With LAK with a full core hole on r2SCAN geometries, we obtain for an O atom (neighbours Zn at 1.87 Å (which has 3 O), Zn at 1.98 Å (4 O), Zn at 2.08 Å (4 O), In at 2.20 Å (3 O); 2.55 Å from the defect) at an O vacancy (charge 0; the missing O was bonded to 3 In and 1 Zn; nearest metals In at 1.5 Å, In at 2.0 Å, Zn at 2.8 Å, In at 2.8 Å and In at 3.3 Å) in low-density a-InGaZnO4 model with ρ = 5.24 g·cm⁻³ (1 eV broadening, energy scale calibrated to ZnO's measured peak) (remark: not checked against measurements; a learned potential made the glass) an O K-edge absorption cross section at the 1st of 4 peaks of 0.86 Mb, a cross section at the 2nd of 4 maxima in the O K-edge NEXAFS of 0.87 Mb, an O K-edge XANES intensity at the top of peak 3 of 4 (as a cross section) of 0.52 Mb and a σ_abs at the 4th of 4 O K-edge maxima of 0.37 Mb.